Simulation summary

* TiIrPdCu (F-43m): HSE12s computed band-gap energy 0.00 eV
* InP (P4₂/mnm, no. 136): DFT-HSE06 computed band-gap energy 1.53 eV; vs experimental value: InP (sphalerite, F-43m): band gap 1.35 eV (at Γ)
* Ga₅P₄Sb (Imm2, no. 44), -0.5% (100) biaxial strain: DFT-HSE06 computed band-gap energy 1.36 eV
* Lu₂Ag₂Se₃S (Cm, no. 8), P = 2 GPa: DFT-HSE06 computed band-gap energy 2.61 eV
* h-BN (P6₃/mmc, no. 194), under uniaxial strain of +1.5% in the [11̄00] direction, other dimensions fixed: GW (G0W0 from r2SCAN) computed band-gap energy 5.97 eV; vs experimental value: unstrained BN (hexagonal, P63/mmc): band gap 6.4 eV (approximate)
* TaRhCoMn (I4̄m2, no. 119): DFT-PBEsol computed band-gap energy 0.00 eV
* Ba₂ZnF₆ (P3̄m1, no. 164): DD-PBE0 computed band-gap energy 10.83 eV
* InAl₂As₂P (Pm, no. 6): DFT-HSE06 computed band-gap energy 2.21 eV